| crystal | symmetry | functional | result |
|---|---|---|---|
| Sc3HfP4 | Cmmm | DFT (r2SCAN) | mean Bader atomic volume of scandium 10.5 Å³; mean Bader atomic volume of hafnium 13.2 Å³; mean Bader atomic volume of phosphorus 25.8 Å³ |
| RbNaCa2I6 | No. 146 | r²SCAN+rVV10 | mean Bader atomic volume of rubidium 29.9 Å³; mean Bader atomic volume of sodium 11.0 Å³; mean Bader atomic volume of calcium 14.7 Å³; mean Bader atomic volume of iodine 56.5 Å³ |
| HfPtZn2 | No. 216 | DFT (r2SCAN) | mean Bader atomic volume of hafnium 13.1 Å³; mean Bader atomic volume of platinum 23.1 Å³; mean Bader atomic volume of zinc 13.6 Å³ |
| K2UW2O10 | Pnma | DFT (r2SCAN) | mean Bader atomic volume of potassium 20.0 Å³; mean Bader atomic volume of uranium 14.3 Å³; mean Bader atomic volume of tungsten 9.0 Å³; mean Bader atomic volume of oxygen 15.6 Å³ |
| CaRuO4 | P-1 | DFT (r2SCAN) | mean Bader atomic volume of calcium 11.6 Å³; mean Bader atomic volume of ruthenium 10.5 Å³; mean Bader atomic volume of oxygen 13.6 Å³ |
| Li2YUF8 | No. 82 | r²SCAN+U | mean Bader atomic volume of lithium 3.1 Å³; mean Bader atomic volume of yttrium 11.7 Å³; mean Bader atomic volume of uranium 18.4 Å³; mean Bader atomic volume of fluorine 14.7 Å³ |
| LiMgPtSn | No. 216 | DFT (r2SCAN) | mean Bader atomic volume of lithium 3.5 Å³; mean Bader atomic volume of magnesium 6.0 Å³; mean Bader atomic volume of platinum 32.2 Å³; mean Bader atomic volume of tin 25.0 Å³ |
| Ga2GeSb | No. 122 | r²SCAN+rVV10 | mean Bader atomic volume of gallium 20.4 Å³; mean Bader atomic volume of germanium 26.2 Å³; mean Bader atomic volume of antimony 34.8 Å³ |
| Mg2HfO4 | C2/m | DFT (r2SCAN) | mean Bader atomic volume of magnesium 4.9 Å³; mean Bader atomic volume of hafnium 10.3 Å³; mean Bader atomic volume of oxygen 17.3 Å³ |
| Na4Yb2GeP4 | No. 9 | DFT (r2SCAN) | mean Bader atomic volume of sodium 10.5 Å³; mean Bader atomic volume of ytterbium 17.7 Å³; mean Bader atomic volume of germanium 15.7 Å³; mean Bader atomic volume of phosphorus 39.1 Å³ |
| BaIn2Al2 | No. 139 | DFT (r2SCAN) | mean Bader atomic volume of barium 28.2 Å³; mean Bader atomic volume of indium 30.5 Å³; mean Bader atomic volume of aluminum 22.1 Å³ |
| BaSrPd4Si2 | No. 187 | DFT (r2SCAN) | mean Bader atomic volume of barium 27.9 Å³; mean Bader atomic volume of strontium 19.8 Å³; mean Bader atomic volume of palladium 22.3 Å³; mean Bader atomic volume of silicon 19.1 Å³ |